First-principles data

rhombohedral LiPF6 in R-3, No. 148, substitutional As impurity at the P site (As_P), 1 out of 4; r²SCAN (remark: doubtful: two programs disagree under PBEsol); substitution energy: 3.0 eV
tetragonal SnGe3Se8 in P-4, No. 81, substitutional In impurity at the Ge site (In_Ge) (site 1 of 2), 1 out of 6; PET-OMat-S (machine-learned potential) (remark: doubtful: it relaxed to a cell whose proportions differ from the given one's by over 8%); substitution energy: 0.0 eV
trigonal TaSiC2 in P3m1, No. 156, substitutional As impurity at the C site (As_C) (site 4 of 6), 1 out of 18; PET-OMAD-S (machine-learned potential); substitution energy: 0.1 eV
Ge11Si3 in P1, In substituting for Ge (site 6 of 11), 1 in 22; PET-MAD-S 1.6 (machine-learned potential); substitution energy: 0.4 eV
rhombohedral GeSb2Te4 in R-3m, No. 166, substitutional Si impurity at the Sb site (Si_Sb), 1 out of 8; AM05 (remark: doubtful: it includes the strain energy of another functional's geometry); substitution energy: 0.3 eV
β-Si3N4 in P63/m, C substituting for N (site 1 of 2), 1 in 24; GGA-PBEsol; substitution energy: 3.8 eV
cinnabar-type CdTe in P3121, As substituting for Te, 1 in 12; GGA-PBE (remark: doubtful); substitution energy: 1.2 eV
HfZrS3Se in P3m1, P substituting for Se, 1 in 4; DFT-LDA (remark: doubtful: it includes the strain energy of another functional's geometry); substitution energy: 2.0 eV
cubic HfZr3N4 in Pm-3m, No. 221, substitutional Ti impurity at the Hf site (Ti_Hf), 1 out of 4; PET-OMat-S (machine-learned potential); substitution energy: 0.4 eV
hexagonal RbSn2AsBr2 in P-6m2, No. 187, substitutional Se impurity at the Br site (Se_Br), 1 out of 8; r2SCAN+rVV10 (remark: doubtful); substitution energy: 1.0 eV
orthorhombic RuIrO4 in Cmmm, No. 65, substitutional Nb impurity at the Ir site (Nb_Ir), 1 out of 4; r²SCAN; substitution energy: -5.8 eV
B3C6PN2 in P1, O substituting for N (site 2 of 2), 1 in 8; GGA-PBEsol; substitution energy: 0.2 eV